Simulation summary

| crystal | symmetry | system | theory | theoretical electronic band gap [eV] |
|---|---|---|---|---|
| Sn5GeSi3C | Cm | under biaxial strain of -1.5% in the (001) plane | LDA | 0.00 |
| ordered ZnIn1.5Ga0.5O4 | R-3m | - | EV93 | 1.94 |